First-principles data

* α-cristobalite SiO$_2$(101) surface with 4.9 single silanol groups per nm², O atom (in BClHO; bonded to H and B; accepting an H bond from O, donating an H bond to O) of the adsorbed product of the step O-BCl2* + H2O → O-BCl(OH)* + HCl (earlier: BCl3 binds at O-H and loses Cl as HCl), coverage 0.61 per nm²: r2SCAN ΔSCF on r2SCAN+rVV10 geometries (remark: its lab check passed, but had no case like this; the product may have lower forms) core-level O 1s binding energy (from the vacuum level of the adsorbate-free surface, calibrated to one measured line) 538.77 eV, core-level O 1s binding-energy shift (relative to the substrate's own line) 0.80 eV, initial-state part of the O 1s shift (relative to the substrate's own line) 0.32 eV, final-state (screening) part of the O 1s shift (relative to the substrate's own line) 0.48 eV